Calculated properties

MACE-MPA-0 (machine-learned potential) run on SrRhGa (space group #129), -1.5% (001) biaxial strain finished: lowest ω_opt(Γ) (< 0 if imaginary) = 84.05 cm-1
DFT (PBEsol) run on ZnInGaZrN4 (space group Pm) finished: lowest ω_opt(Γ) (< 0 if imaginary) = 95.25 cm-1
DFT (r2SCAN) run on ordered EuS₀.₂₅Se₀.₅Te₀.₂₅ (space group #65) finished: lowest ω_opt(Γ) (< 0 if imaginary) = 59.15 cm-1
DFT (PBEsol) run on CaCdPH (space group #166) finished: lowest ω_opt(Γ) (< 0 if imaginary) = 72.91 cm-1
DFT (PBEsol) run on ordered In₀.₆Al₀.₄Sb₀.₄As₀.₆ (space group #160), -2% uniaxial strain parallel to [11̄00] finished: lowest ω_opt(Γ) (< 0 if imaginary) = 26.90 cm-1
hybrid DFT (HSE06) run on A15 V₃Sb finished: lowest ω_opt(Γ) (< 0 if imaginary) = -54.33 cm-1
DFT (PBEsol) run on Rb₂PdH₆ (space group #225) finished: lowest ω_opt(Γ) (< 0 if imaginary) = 74.82 cm-1, average electronic part of the relative permittivity = 2.849, polarization-averaged long-wavelength refractive index = 1.688, optical birefringence (extraordinary minus ordinary) = 0.000
PET-OMAD-S (machine-learned potential) run on Zn₂Sn₂Bi₃As (space group #5) finished: lowest ω_opt(Γ) (< 0 if imaginary) = 29.58 cm-1